PdSiS3 (space group C2/m, monoclinic), wavelength: 443, thickness: 2000, diameter: 50, bias: 3, gap: HSE06, bands: semilocal by a photodiode's simulation (drift-diffusion, with HSE06's gap and AMSET on r2SCAN's bands) -> PD bandwidth 9.00 GHz, quantum efficiency under 443 nm illumination 100 %, product of 3 dB bandwidth and QE 8.99 GHz, saturation photocurrent density 517.9 A/cm²
Ca2RhO4 (space group Cmce, orthorhombic) by r²SCAN -> formation energy -2.25 eV per atom
CsIn3Te4 (space group C2/c, monoclinic) by r2SCAN+rVV10 -> volumetric mass density 5.00 g/cc, formation energy with respect to competing phases 70 meV/atom, cohesive energy 2.95 eV per atom
Zr6C5N (space group C2/m, monoclinic) by phonons alone in r2SCAN, at 300 K -> electron MFP at 300 K from r²SCAN 13.4 nm
PtSi2 (space group Pnnm, orthorhombic) by G₀W₀@r2SCAN -> hot-electron lifetime at 2 eV (G0W0) 9.4 fs, λ_IMFP of electrons at an energy of 2 eV (G0W0) 6.3 nm, λ_IMFP of electrons at an energy of 5 eV (G0W0) 2.8 nm, G0W0 quasiparticle lifetime of holes 2 eV below the Fermi level 5.8 fs, G0W0 hole inelastic mean free path at 2 eV 3.1 nm
NaLiMgAlBTe5 (space group C2221, orthorhombic) by B3LYP -> calculated band gap with SOC 3.06 eV, formation energy with respect to competing phases 105 meV/atom
K2Ba6Cd7Sn9Ge30 (space group R3), (10-11) surface by r2SCAN+rVV10 (remark: may be polar) -> surface energy 0.78 J m-2
ScHf3N4 (space group Pm-3m, cubic) by G₀W₀@r2SCAN -> hot-electron lifetime at 2 eV (G0W0) 6.9 fs, λ_IMFP of electrons at an energy of 2 eV (G0W0) 6.1 nm, λ_IMFP of electrons at an energy of 5 eV (G0W0) 1.1 nm, G0W0 quasiparticle lifetime of holes 2 eV below the Fermi level 7.0 fs, G0W0 hole inelastic mean free path at 2 eV 6.7 nm
Ta4WAs5(125) surface (space group I41, tetragonal) by r2SCAN+rVV10 -> surface energy 2.19 J m-2
Al2O3 (space group Cm, monoclinic) by r²SCAN -> formation energy -3.27 eV per atom [experimental value: Al2O3 (hexagonal, R-3c): formation enthalpy -1675 kJ/mol (298.15 K)]
HfCuSi(210) surface (space group Pnma, orthorhombic) by r²SCAN -> vacuum work function 4.33 eV
Be2As2O7 (space group Pmn21, orthorhombic), temperature: 300 by r²SCAN -> highest principal lattice thermal conductivity (LTC) at 300 K from an r2SCAN phonon BTE calculation 12.88 W/m·K, isotope-pure κph at T = 300 K, averaged over directions (BTE, r2SCAN) 9.80 W/m·K, proportion of heat-carrying phonon scattering due to four-phonon interactions in an r2SCAN BTE calculation at 300 K 18.1 %, phonon MFP at 50% of cumulative κL at 300 K from the Boltzmann transport equation with r2SCAN 99.5 nm, lattice thermal conductivity along the a axis at 300 K from the Boltzmann transport equation with r2SCAN 7.61 W/m·K, lattice thermal conductivity along the b axis at 300 K (BTE, r2SCAN) 8.85 W/m·K
K2NaSbSeS3 (space group Pnma) by r2SCAN+rVV10 (remark: without LO-TO splitting) -> highest-frequency Γ mode without LO–TO splitting 393 cm-1
Ni3BeZn2 (space group P-3m1) by r²SCAN (remark: the magnetic order is undecided) -> maximum on-site magnetic moment 0.18 Bohr magnetons, saturation magnetisation μ_0M_s 0.09 T, absolute value of the spin polarization at EF 18 %, energy of the lowest non-ferromagnetic order relative to the ferromagnetic state 4 meV per magnetic atom
LiAgAl2S4 (space group I-4), (101) surface by r2SCAN+rVV10 -> surface energy 0.73 J m-2
BaSnGe (space group Pnma, orthorhombic) by HSE -> calculated direct band gap 0.87 eV, calculated band gap with SOC 0.78 eV